DFT results

crystal  symmetry  functional  density [g/cm³]  mean distance to the nearest neighbour [Å]  lattice constant a [Å]  lattice constant b [Å]  lattice constant c [Å]
SrLaCuO$_{4}$  Cmmm  r2SCAN  6.373  2.114  5.419  12.60  5.405